Calculated properties

ωB97M-V/SMD//B3LYP-D4 gives the third transition structure of aqueous HF2⁻ cleaving the Ge-Si bond of GeH(OH)2-SiH3 (SiGe cluster model) with NH4⁺ present (3 further explicit waters, etchant at 1 mol/L, its parts already together, associative path; at this point: 2 H transfers) an IAO partial charge of the central Ge of 1.53 e and a leaving Si atom charge (IAO) of -0.10 e.

ωB97M-V/SMD//B3LYP-D4 predicts that the third transition state in the aqueous cleavage of the Ge-Ge bond of Ge(OH)2F-GeH3 (a cluster model of germanium) by water (3 further explicit waters, in pure water, associative path; at this point: H transfer) has an IAO partial charge of the central Ge of 1.85 e and a leaving Ge atom charge (IAO) of -0.20 e.